Calculated properties

Within DFT (r2SCAN), orthorhombic In$_{2}$BiSe$_{4}$ (space group Imma) is found to have a unit cell dimension a of 8.270 Å, a unit-cell parameter b of 8.453 Å and a c-axis length of 11.86 Å. Ga substituting for C in CN (space group Pnnm) (1 in 32) was studied in hybrid DFT (HSE06), where its unit cell dimension a equals 3.958 Å, its unit-cell parameter b equals 5.320 Å, its c-axis length equals 2.382 Å, its average of the 4 shortest interatomic distances from the doping site equals 1.778 Å and its relative change in volume per atom equals 3.395 %.